DFT results

AlLa2Y (P4mm); DFT (PBEsol); elastic Debye temperature: 212.8 K
In3GaAlAs5 (Imm2); PET-OMAD-S (machine-learned potential); elastic Debye temperature: 262.0 K
Nb8AsP7 (Cmm2); DFT (PBEsol); elastic Debye temperature: 539.8 K
V2Cu3Pd3 (C222); MACE-MPA-0 (machine-learned potential) (remark: not the ground state); elastic Debye temperature: 378.7 K
CaLaZnIn (F-43m); DFT (PBEsol); elastic Debye temperature: 245.9 K
HfTeH2 (R3m); r2SCAN meta-GGA; elastic Debye temperature: 361.2 K
Rh4GaAlSn2 (Pmmm); r2SCAN meta-GGA; elastic Debye temperature: 324.6 K
BaSeI (Immm); DFT (PBEsol); elastic Debye temperature: 118.5 K